Compound	Case	Theory	Remark	Result
pristine Ru(0001)	surface Ru atom (bonded to H and 9 Ru, and to Si of the adsorbate; 0.1 Å above the adsorbate-free surface's top heavy atom) beside intact adsorbed SiH2, adsorption density 0.99 nm⁻²	RPBE ΔSCF on r2SCAN+rVV10 geometries	its lab check passed, but had no case like this; partly dissociated, with a bond stretched by over 18%; at best metastable, as a reacted form is lower	Ru 3d5/2 binding energy (referenced to the Fermi level, calibrated to one measured line) 279.82 eV; ΔBE(Ru 3d5/2) vs. the substrate peak -0.18 eV
pristine Pt(111)	Ru atom (in C8H10O2Ru; bonded to 6 C, and to Pt of the surface) of the adsorbed product of the step Ru(dmbd)(CO)3 → Ru(dmbd)(CO)2* + CO* (dmbd = 2,3-dimethylbutadiene), adsorption density 0.94 nm⁻²	RPBE ΔSCF on r2SCAN+rVV10 geometries	its lab check passed, but had no case like this; the program warned about the relaxation's electronic state; its calibration, in a metal, may not carry over; the product may have lower forms; less sure for a transition metal in a compound	Ru 3d5/2 binding energy (referenced to the Fermi level, calibrated to one measured line) 280.21 eV